{"compound": "Ba2SrSi6", "space_group": "P6/mmm", "method": "r²SCAN", "interband ε2 (0.5 eV)": 31, "interband ε2 (0.75 eV)": 43, "interband ε2 (1 eV)": 31, "interband ε2 (1.25 eV)": 12, "interband ε2 (1.5 eV)": 8.2, "interband ε2 (2 eV)": 3.9}